Calculations on RaPo (Fm-3m) with r²SCAN+rVV10 shifted to the HSE06 gap yield a refractive index at long wavelengths of 2.47, an electronic permittivity of 6.10, a refractive index at 589 nm of 2.84, an onset of direct absorption at 1 per μm of 2.25 eV, a computed onset above band gap of 0.04 eV and an onset of direct absorption at 10 per μm of 2.55 eV.
With r²SCAN+U+rVV10 shifted to the HSE06 gap, we obtain for MnRa2Br6 (P2_1/c) a refractive index at long wavelengths of 1.87, an electronic permittivity of 3.48, a refractive index at 589 nm of 1.90, a birefringence at long wavelengths of 0.018, a birefringence at 589 nm of 0.019 and a Abbe number of 34.
Calculations on bismuth metasilicate (Pnma) with r²SCAN shifted to the HSE06 gap + spin-orbit coupling yield a refractive index at long wavelengths of 2.17, an electronic permittivity of 4.69, a refractive index at 589 nm of 2.24, a birefringence at long wavelengths of 0.117, a birefringence at 589 nm of 0.139 and a Abbe number of 20.
With r²SCAN+rVV10 shifted to the HSE06 gap, we obtain for NpHAt2 (R3m) a refractive index at long wavelengths of 2.38, an electronic permittivity of 5.68, a refractive index at 589 nm of 2.51, a birefringence at long wavelengths of 0.026, a birefringence at 589 nm of 0.028 and a Abbe number of 13.
Calculations on ScBiBr6 (C2) with r²SCAN shifted to the HSE06 gap + spin-orbit coupling yield a refractive index at long wavelengths of 2.15, an electronic permittivity of 4.61, a refractive index at 589 nm of 2.27, a birefringence at long wavelengths of 0.097, a birefringence at 589 nm of 0.127 and a Abbe number of 11.
Calculations on Fe3ZnCs2F12 (C2/m) with r²SCAN+U shifted to the HSE06 gap yield a refractive index at long wavelengths of 1.58, an electronic permittivity of 2.48, a refractive index at 589 nm of 1.58, a birefringence at long wavelengths of 0.078, a birefringence at 589 nm of 0.036 and an onset of direct absorption at 1 per μm of 1.25 eV.
Calculations on manganese dicyanamide (Pnnm) with r²SCAN shifted to the HSE06 gap yield a refractive index at long wavelengths of 1.69, an electronic permittivity of 2.85, a refractive index at 589 nm of 1.72, a birefringence at long wavelengths of 0.507, a birefringence at 589 nm of 0.538 and a Abbe number of 36.
Calculations on CsLaO2 (P63/mmc) with r²SCAN shifted to the HSE06 gap yield a refractive index at long wavelengths of 1.92, an electronic permittivity of 3.70, a refractive index at 589 nm of 1.96, a birefringence at long wavelengths of 0.057, a birefringence at 589 nm of 0.059 and a Abbe number of 33.
With r²SCAN shifted to the HSE06 gap, we obtain for MgBi2O5 (Pbca) a refractive index at long wavelengths of 2.26, an electronic permittivity of 5.12, a refractive index at 589 nm of 2.48, a birefringence at long wavelengths of 0.044, a birefringence at 589 nm of 0.114 and an onset of direct absorption at 1 per μm of 2.27 eV.
Calculations on Ac2CdMnO6 (C2/m) with r²SCAN+U shifted to the HSE06 gap yield a refractive index at long wavelengths of 2.26, an electronic permittivity of 5.09, a refractive index at 589 nm of 2.35, a birefringence at long wavelengths of 0.034, a birefringence at 589 nm of 0.040 and a Abbe number of 16.
When Bi2O3 (cubic) is measured, the refractive index is 2.42 (at 589 nm). Calculations on bismuth oxide (Pbcn) with r²SCAN shifted to the HSE06 gap + spin-orbit coupling yield a refractive index at long wavelengths of 2.40, an electronic permittivity of 5.76, a refractive index at 589 nm of 2.54, a birefringence at long wavelengths of 0.198, a birefringence at 589 nm of 0.238 and a Abbe number of 13.
Calculations on C12H17ClN3O6 (Fdd2) with r²SCAN+rVV10 shifted to the HSE06 gap yield a refractive index at long wavelengths of 1.73, an electronic permittivity of 2.99, a refractive index at 589 nm of 2.02, a birefringence at long wavelengths of 0.140, a birefringence at 589 nm of 0.446 and an onset of direct absorption at 1 per μm of 2.14 eV.